Within r2SCAN, BaYPd₂ [No. 123] (remark: metallic, and in good metals electrons carry most of the heat) is found to have a bulk-to-shear modulus ratio of 2.60, a P-wave velocity VP of 3.43 km/s, a vt of 1.73 km/s, an average sound speed v_avg of 1.94 km/s, a Debye characteristic temperature of 197 K and a lower limit of lattice thermal conductivity of 0.45 W/(m K).
Within HSE06, La₅Sn₃N [No. 193] is found to have a calculated electronic band gap Eg with SOC included of 0.00 eV.